Simulation summary

At the r²SCAN shifted to the HSE06 gap level, TlCd2PaO6 in R3, rhombohedral shows an energy at which direct absorption first reaches 1 per micrometre of 3.79 eV, a calculated offset of the absorption onset above the band gap of 0.83 eV, an energy at which direct absorption first reaches 10 per micrometre of 4.23 eV, a linear absorption coefficient (direct transitions, 589 nm) of 0.00 per μm and an ideal solar cell efficiency for a 0.5 μm thick absorber with direct absorption only of 0.8 %.

At the DFT (r2SCAN) level, Rh2Pt3 in I4/mmm, tetragonal shows an unscreened Drude plasma energy of 6.70 eV, a smallest eigenvalue of the unscreened plasma frequency tensor of 5.72 eV, a localized surface plasmon resonance quality factor −ε_1/ε_2 at 633 nm of 1.1, a solar absorptance of an opaque sample of 18 %, a visible transmittance T_vis at a film thickness of 10 nm of 14 % and a hyperbolic bandwidth of 0.00 eV.